First-principles data

W (110), bare, MoF6 adsorbed on a full inhibitor layer of butanal (bound by butanal → C4H7O* + ½ H2; 4.0 per nm²), less one molecule per cell,, 1.48 nm² cell, gas at 10 Pa
functional: transition-state theory on rev-vdW-DF2//r2SCAN+rVV10
remark: not checked against measurements; with estimated vibrations
common logarithm of the fraction of sites occupied by the intact molecule at equilibrium at 400 °C, disregarding reactions: 0.0

SiO2(101) (α-cristobalite, 4.9 surface Cl/nm²), bis(cyclopentadienyl)ruthenium adsorbed, 1.63 nm² cell, gas at 10 Pa
functional: transition-state theory on ωB97M-V//r2SCAN+rVV10
remark: not checked against measurements
common logarithm of the fraction of sites occupied by the intact molecule at equilibrium at 250 °C, disregarding reactions: -7.6

bare a-HfO2, tricarbonyl(trimethylenemethane)ruthenium adsorbed on a full inhibitor layer of (dimethylamino)trimethylsilane (bound by SiMe3(NMe2) → SiC3H9* + C2H6N*; 0.8 per nm²), 1.19 nm² cell, gas at 10 Pa
functional: transition-state theory on ωB97M-V//r2SCAN+rVV10
remark: not checked against measurements; one patch of a glass that a learned potential made; with estimated vibrations
common logarithm of the fraction of sites occupied by the intact molecule at equilibrium at 250 °C, disregarding reactions: -4.0

bare Pt(111), H2 adsorbed on a full inhibitor layer of butanethiol (bound by BuSH → C4H9S* + ½ H2; 5.4 per nm²), 1.67 nm² cell, gas at 10 Pa
functional: transition-state theory on r2SCAN+rVV10
remark: this method missed its lab check on layers' densities and losses; the reference surface relaxed to a lower form
common logarithm of the fraction of sites occupied by the intact molecule at equilibrium at 250 °C, disregarding reactions: -6.2

amorphous Al2O3 with 7.2 OH per nm², MoCl5 adsorbed on a full inhibitor layer of pinacolborane (bound by HBpin + H* → BC6H12O2* + H2; 2.7 per nm²), less one molecule per cell,, 1.11 nm² cell, gas at 10 Pa
functional: transition-state theory on optB88-vdW//r2SCAN+rVV10
remark: not checked against measurements; one patch of a glass that a learned potential made; the slab has a lower form; with estimated vibrations
common logarithm of the fraction of sites occupied by the intact molecule at equilibrium at 400 °C, disregarding reactions: -4.8

wurtzite CoO(0001) with 5.7 bridging OH per nm² (a model of native cobalt oxide), H2 adsorbed on a full inhibitor layer of ethanol (bound by EtOH + OH* → C2H5O* + H2O; 5.7 per nm²), 1.40 nm² cell, gas at 10 Pa
functional: transition-state theory on optB88-vdW//r2SCAN+rVV10
remark: r2SCAN+rVV10 missed its lab check on layers' densities and losses; includes a rearrangement of the surface; the reference surface relaxed to a lower form; this method nearly closes the oxide's gap
common logarithm of the fraction of sites occupied by the intact molecule at equilibrium at 250 °C, disregarding reactions: -8.6

bare Ru(0001), tris(acetylacetonato)ruthenium adsorbed, 1.57 nm² cell, gas at 10 Pa
functional: transition-state theory on r2SCAN+rVV10
remark: crowded by its periodic images; the adsorbed molecule has a nearly broken bond
common logarithm of the fraction of sites occupied by the intact molecule at equilibrium at 250 °C, disregarding reactions: 0.0

bare TiN(100) slab, RuO4 adsorbed on a full inhibitor layer of butanoic acid (bound by nPrCOOH → C4H7O2* + ½ H2; 5.6 per nm²), less one molecule per cell,, 1.78 nm² cell, gas at 10 Pa
functional: transition-state theory on rev-vdW-DF2//r2SCAN+rVV10
remark: not checked against measurements; with estimated vibrations
common logarithm of the fraction of sites occupied by the intact molecule at equilibrium at 250 °C, disregarding reactions: 0.0

Mo (110), bare, MoF6 adsorbed on a full inhibitor layer of pyridine (bound by pyridine → C5H4N* + ½ H2; 4.6 per nm²), 1.54 nm² cell, gas at 10 Pa
functional: transition-state theory on r2SCAN+rVV10
remark: not checked against measurements; each molecule is taken to wait as the bound ion; the adsorbed precursor is ionized, so this holds only at about one per cell; with estimated vibrations
common logarithm of the fraction of sites occupied by the intact molecule at equilibrium at 400 °C, disregarding reactions: 0.0

amorphous WO3 with 4.1 OH/nm² (model of the native oxide on W), tricarbonyl(1,3-cyclohexadiene)ruthenium adsorbed, 1.46 nm² cell, gas at 10 Pa
functional: transition-state theory on rev-vdW-DF2//r2SCAN+rVV10
remark: not checked against measurements; one patch of a glass that a learned potential made
common logarithm of the fraction of sites occupied by the intact molecule at equilibrium at 250 °C, disregarding reactions: -8.7

bare Rh(111), MoCl5 adsorbed on a full inhibitor layer of (dimethylamino)trimethylsilane (bound by SiMe3(NMe2) → SiC5H14N* + ½ H2; 2.0 per nm²), less one molecule per cell,, 0.99 nm² cell, gas at 10 Pa
functional: transition-state theory on rev-vdW-DF2//r2SCAN+rVV10
remark: not checked against measurements; its electronic state is in doubt; r2SCAN+rVV10's magnetism here may be an artefact; with estimated vibrations
common logarithm of the fraction of sites occupied by the intact molecule at equilibrium at 400 °C, disregarding reactions: 0.0

Si(100)-2×1:H, with a single H on every dimer atom, H2 adsorbed on a full inhibitor layer of butylphosphonic acid (bound by BuPO3H2 + H* → PC4H10O3* + H2; 5.1 per nm²), 1.18 nm² cell, gas at 10 Pa
functional: transition-state theory on HSE06-D3(BJ)//r2SCAN+rVV10
remark: r2SCAN+rVV10 missed its lab check on layers' densities and losses
common logarithm of the fraction of sites occupied by the intact molecule at equilibrium at 250 °C, disregarding reactions: -7.0

amorphous TiO2 with 4.1 OH per nm², TiCl4 adsorbed on a full inhibitor layer of acetylacetone (enol) (bound by Hacac + OH* → C5H7O2* + H2O; 2.0 per nm²), less one molecule per cell,, 1.46 nm² cell, gas at 10 Pa
functional: transition-state theory on rev-vdW-DF2//r2SCAN+rVV10
remark: not checked against measurements; a better pose may have been missed; one patch of a glass that a learned potential made; with estimated vibrations
common logarithm of the fraction of sites occupied by the intact molecule at equilibrium at 250 °C, disregarding reactions: -6.5

hydroxylated m-ZrO2(-111) surface (4.5 bridging OH/nm²), bis(acetylacetonato)dicarbonylruthenium adsorbed, 1.33 nm² cell, gas at 10 Pa
functional: transition-state theory on r2SCAN+rVV10
remark: not checked against measurements; crowded by its periodic images; includes a rearrangement of the surface; the adsorbed molecule has a nearly broken bond
common logarithm of the fraction of sites occupied by the intact molecule at equilibrium at 250 °C, disregarding reactions: 0.0

disordered RuO2/Ru(0001) with 3.8 OH nm⁻², a stand-in for ruthenium's native oxide, H2O adsorbed on a full inhibitor layer of butanethiol (bound by BuSH + OH* → C4H9S* + H2O; 3.8 per nm²), 1.57 nm² cell, gas at 10 Pa
functional: transition-state theory on optB88-vdW//r2SCAN+rVV10
remark: r2SCAN+rVV10 missed its lab check on layers' densities and losses; its electronic state is in doubt; one patch of a glass that a learned potential made
common logarithm of the fraction of sites occupied by the intact molecule at equilibrium at 250 °C, disregarding reactions: -6.0

amorphous MoO3 with an OH density of 4.1 nm⁻², as a model of native Mo oxide, tricarbonyl(trimethylenemethane)ruthenium adsorbed on a full inhibitor layer of bis(dimethylamino)dimethylsilane (bound by SiMe2(NMe2)2 + H* → SiC4H12N* + C2H7N; 2.0 per nm²), 1.46 nm² cell, gas at 10 Pa
functional: transition-state theory on rev-vdW-DF2//r2SCAN+rVV10
remark: not checked against measurements; one patch of a glass that a learned potential made; with estimated vibrations
common logarithm of the fraction of sites occupied by the intact molecule at equilibrium at 250 °C, disregarding reactions: -10.2

(0001) face of beta-Si3N4 with a mixed termination of 6.0 Cl and 6.0 NH per square nanometre, tetrakis(dimethylamido)hafnium adsorbed, 1.50 nm² cell, gas at 10 Pa
functional: transition-state theory on rev-vdW-DF2//r2SCAN+rVV10
remark: not checked against measurements
common logarithm of the fraction of sites occupied by the intact molecule at equilibrium at 250 °C, disregarding reactions: -11.1

Cu (111), bare, tetraisopropoxohafnium adsorbed on a full inhibitor layer of acetic acid (bound by AcOH → C2H3O2* + ½ H2; 6.7 per nm²), 1.48 nm² cell, gas at 10 Pa
functional: transition-state theory on r2SCAN+rVV10
remark: not checked against measurements; with estimated vibrations
common logarithm of the fraction of sites occupied by the intact molecule at equilibrium at 250 °C, disregarding reactions: -9.0

Ta (110), bare, tetrakis(dimethylamido)hafnium adsorbed, 1.23 nm² cell, gas at 10 Pa
functional: transition-state theory on r2SCAN+rVV10
common logarithm of the fraction of sites occupied by the intact molecule at equilibrium at 250 °C, disregarding reactions: 0.0

hydroxylated rutile SnO2(110) surface, terminal OH density 4.7 nm⁻² and bridging OH density 4.7 nm⁻², MoCl5 adsorbed on a full inhibitor layer of (dimethylamino)trimethylsilane (bound by SiMe3(NMe2) + H* → SiC3H9* + C2H7N; 2.3 per nm²), less one molecule per cell,, 1.29 nm² cell, gas at 10 Pa
functional: transition-state theory on HSE06-D3(BJ)//r2SCAN+rVV10
remark: not checked against measurements; sensitive to the slab's thickness; with estimated vibrations
common logarithm of the fraction of sites occupied by the intact molecule at equilibrium at 400 °C, disregarding reactions: -1.6

Si0.5Ge0.5(100)-(2×1), with one H on each dimer atom, SiCl4 adsorbed, 1.22 nm² cell, gas at 10 Pa
functional: transition-state theory on rev-vdW-DF2//r2SCAN+rVV10
remark: not checked against measurements; one random arrangement of the alloy
common logarithm of the fraction of sites occupied by the intact molecule at equilibrium at 250 °C, disregarding reactions: -9.6

uncovered cubic TaN(100) in a distorted form, MoO2Cl2 adsorbed on a full inhibitor layer of bis(dimethylamino)dimethylsilane (bound by SiMe2(NMe2)2 → SiC4H12N* + C2H6N*; 1.3 per nm²), 1.54 nm² cell, gas at 10 Pa
functional: transition-state theory on rev-vdW-DF2//r2SCAN+rVV10
remark: not checked against measurements; its electronic state is in doubt; the ideal slab's distortion is peculiar to this cell; with estimated vibrations
common logarithm of the fraction of sites occupied by the intact molecule at equilibrium at 400 °C, disregarding reactions: 0.0

a-Ta2O5:OH (4.7 per nm²) with Ru(chd)(CO)2* from the Ru(chd)(CO)3 → Ru(chd)(CO)2* + CO step, H2 adsorbed, 1.27 nm² cell, gas at 10 Pa
functional: transition-state theory on HSE06-D3(BJ)//r2SCAN+rVV10
remark: not checked against measurements; one patch of a glass that a learned potential made; the precursor's own reaction is doubtful; the slab has a lower form
common logarithm of the fraction of sites occupied by the intact molecule at equilibrium at 250 °C, disregarding reactions: -7.2